Computed values

According to r2SCAN+rVV10, Lu₂O₄Sn (space group Pmmn, No. 59) has a calculated Eg of 1.4 eV.
According to r²SCAN, the (20-1) face of GaO₈TaTi₂ (space group P2/c, No. 13) has a surface formation energy of 1.3 J m-2.